Calculated properties

[DFT-r2SCAN] olivine Li2ZnBr4: nearest neighbours (Zn–Br) = 2.38 Å, nearest neighbours (Li–Br) = 2.70 Å
[r2SCAN+U] NaVSi2O6 (C2/c, #15): nearest neighbours (Si–O) = 1.60 Å, nearest neighbours (V–O) = 1.95 Å, nearest neighbours (Na–O) = 2.36 Å
[r2SCAN+U] MgNiF6 (R-3, #148): nearest neighbours (Ni–F) = 1.77 Å, nearest neighbours (Mg–F) = 1.99 Å
[r2SCAN+rVV10] ordered Ba0.5Sr0.5As2 (Pm, #6): nearest neighbours (As–As) = 2.52 Å, nearest neighbours (Sr–As) = 3.16 Å, nearest neighbours (Ba–As) = 3.29 Å
[DFT-r2SCAN] Rb3KRe2O9 (P63/mmc, #194): nearest neighbours (Re–O) = 1.76 Å, nearest neighbours (K–O) = 2.63 Å, nearest neighbours (Rb–O) = 2.94 Å
[DFT-r2SCAN] Cu2MgO4 (I41/a, #88): nearest neighbours (Cu–O) = 1.82 Å, nearest neighbours (Mg–O) = 2.19 Å
[DFT-r2SCAN] Mg4B6O12S (I-43m, #217): nearest neighbours (B–O) = 1.48 Å, nearest neighbours (Mg–O) = 1.96 Å, nearest neighbours (Mg–S) = 2.40 Å
[DFT-r2SCAN] ordered Hf0.25Ti0.75N (Cmmm, #65): nearest neighbours (Ti–N) = 2.13 Å, nearest neighbours (Hf–N) = 2.19 Å
[r2SCAN+rVV10] SrInAs (Pnma, #62): nearest neighbours (In–As) = 2.67 Å, nearest neighbours (Sr–As) = 3.15 Å
[DFT-r2SCAN] CsTa3O6(SeO3)2 (P-3m1, #164): nearest neighbours (Se–O) = 1.72 Å, nearest neighbours (Ta–O) = 1.88 Å, nearest neighbours (Cs–O) = 3.35 Å
[DFT-r2SCAN] NiSc7Cl12 (R-3, #148): nearest neighbours (Ni–Sc) = 2.41 Å, nearest neighbours (Sc–Cl) = 2.57 Å
[r2SCAN+rVV10] SrSb2O4 (C2/m, #12): nearest neighbours (Sb–O) = 1.91 Å, nearest neighbours (Sr–O) = 2.48 Å
[DFT-r2SCAN] BaMo3Se3 (P63/m, #176): nearest neighbours (Mo–Mo) = 2.63 Å, nearest neighbours (Mo–Se) = 2.68 Å, nearest neighbours (Ba–Se) = 3.38 Å
[DFT-r2SCAN] Sc2In (P63/mmc, #194): nearest neighbours (Sc–In) = 2.91 Å, nearest neighbours (Sc–Sc) = 3.15 Å
[DFT-r2SCAN] Cu2SiO3 (Imm2, #44): nearest neighbours (Si–O) = 1.62 Å, nearest neighbours (Cu–O) = 1.95 Å
[r2SCAN+rVV10] cubic CsCaBr3: nearest neighbours (Ca–Br) = 2.83 Å, nearest neighbours (Cs–Br) = 4.00 Å
[DFT-r2SCAN] PbCu2O2 (C2/c, #15): nearest neighbours (Cu–O) = 1.84 Å, nearest neighbours (Pb–O) = 2.27 Å
[DFT-r2SCAN] NaAl(CO3)(OH)2 (Imma): nearest neighbours (H–O) = 0.98 Å, nearest neighbours (C–O) = 1.26 Å, nearest neighbours (Al–O) = 1.88 Å, nearest neighbours (Na–O) = 2.38 Å
[DFT-r2SCAN] Ta3S5 (P1, #1): nearest neighbours (Ta–S) = 2.35 Å
[DFT-r2SCAN] Sr3ZnO4 (Cmmm, #65): nearest neighbours (Zn–O) = 2.24 Å, nearest neighbours (Sr–O) = 2.43 Å
[DFT-r2SCAN] Ba2CaSeO6 (Fm-3m): nearest neighbours (Se–O) = 1.82 Å, nearest neighbours (Ca–O) = 2.28 Å, nearest neighbours (Ba–O) = 2.91 Å
[DFT-r2SCAN] ScNiP (Pnma, #62): nearest neighbours (Ni–P) = 2.32 Å, nearest neighbours (Sc–P) = 2.64 Å
[DFT-r2SCAN] BaNb2O4 (Pbcm, #57): nearest neighbours (Nb–O) = 2.11 Å, nearest neighbours (Ba–O) = 2.52 Å
[r2SCAN+rVV10] Mg3HgSe4 (Pmn21): nearest neighbours (Mg–Se) = 2.56 Å, nearest neighbours (Hg–Se) = 2.67 Å
[DFT-r2SCAN] Ba7Cl2F12 (P-6, #174): nearest neighbours (Ba–F) = 2.55 Å, nearest neighbours (Ba–Cl) = 3.32 Å
[r2SCAN+U] SrFeRuO6 (P312, #149): nearest neighbours (Fe–O) = 1.85 Å, nearest neighbours (Ru–O) = 1.93 Å, nearest neighbours (Sr–O) = 2.51 Å
[DFT-r2SCAN] dolomite-type CaSn(BO3)2: nearest neighbours (B–O) = 1.38 Å, nearest neighbours (Sn–O) = 2.06 Å, nearest neighbours (Ca–O) = 2.37 Å
[DFT-r2SCAN] LiLa4CuO8 (Cmmm): nearest neighbours (Cu–O) = 1.81 Å, nearest neighbours (Li–O) = 1.91 Å, nearest neighbours (La–O) = 2.34 Å
[r2SCAN+U] LiMnF4 (P21/c, #14): nearest neighbours (Mn–F) = 1.83 Å, nearest neighbours (Li–F) = 1.99 Å
[r2SCAN+U] elpasolite K2NaFeF6: nearest neighbours (Fe–F) = 1.94 Å, nearest neighbours (Na–F) = 2.21 Å, nearest neighbours (K–F) = 2.94 Å
[DFT-r2SCAN] AgCu2TaS4 (P-42m, #111): nearest neighbours (Ta–S) = 2.31 Å, nearest neighbours (Cu–S) = 2.34 Å, nearest neighbours (Ag–S) = 2.58 Å
[DFT-r2SCAN] CuCdF4 (I4/mcm, #140): nearest neighbours (Cu–F) = 1.90 Å, nearest neighbours (Cd–F) = 2.32 Å